Calculated properties

| Crystal | Space group | Case | measured | Functional | Result |
|---|---|---|---|---|---|
| Ti3Ta2C4 | #12 | (31-2) surface | - | r²SCAN | work function 3.89 eV |
| Mn8H5 | P-4m2 | - | - | r²SCAN | net magnetization 0.01 μB/atom |
| Mn2ZnGa | #123 | - | - | r²SCAN, with independent particles | thin-film extinction coefficient (k) at λ = 193 nm 2.21; thin-film refractive index (n) at λ = 193 nm 1.37 |
| Zr2CoAl8 | #123 | - | - | G0W0 from r²SCAN | G0W0 quasiparticle lifetime of electrons 2 eV above the Fermi level 9.3 fs; G0W0 electron inelastic mean free path at 2 eV 3.7 nm; G0W0 electron inelastic mean free path at 5 eV 1.0 nm; quasihole lifetime at 2 eV from one-shot GW 8.8 fs; G0W0 hole inelastic mean free path at 2 eV 2.6 nm |
| Ag7Te2Br3 | #36 | (110) surface | - | r²SCAN | γ_surf 0.17 J m⁻² |
| moganite (SiO2) | - | - | SiO2 (amorphous, fused silica (transparent)): thermal conductivity = 1.38 W/(m K) | Boltzmann equation in r²SCAN | Wigner coherence term as a fraction of the total lattice thermal conductivity at 300 K (r2SCAN, Boltzmann transport) 8.27 %; r2SCAN Boltzmann-transport lattice thermal conductivity anisotropy (highest/lowest direction) at 300 K 2.12; minimum principal component of κ_ph(300 K) from the BTE at the r²SCAN level 3.57 W/m·K; ⟨Γ/ω⟩ (phonon BTE, r2SCAN, 300 K) 1.78 %; r2SCAN direction-averaged lattice thermal conductivity κ_L at 300 K 5.86 W/m·K |
| Li2SnSe3 | #9 | - | - | perturbation theory (r²SCAN) | electronic dielectric constant supplied to AMSET 5.1 |
| DyCo3Si2 | #74 | - | - | r²SCAN | ΔE_f -0.62 eV atom⁻¹ |
| Nb3TeI7 | R3m | - | - | DD-r²SCANH with spin-orbit coupling | calculated energy gap 1.31 eV |
| HoMgIn | #189 | - | - | r²SCAN+rVV10 | ratio of the second-largest to the largest principal plasma energy 0.63; solar absorptance of a flat surface 40 %; daylight transmittance at a film thickness of 200 nm 0.00 %; −Re(ε)/Im(ε) at a wavelength of 555 nm 0.19; spectral reflectance at 555 nm 59 %; reflectance difference between polarizations at 555 nm 8 points |
| Ag8Se | #139 | - | - | r²SCAN+rVV10 | crystallographic density D_x 9.97 g/cm3; energy above the convex hull of competing phases 36 meV/atom; E_coh 3.12 eV atom⁻¹; DOS at E_F 0.22 per eV per atom |
| ScInTe3 | R3m | - | - | G0W0 from HSE06 with spin-orbit coupling | signed inversion gap at the G0W0 level (negative when bands are inverted) 1.38 eV |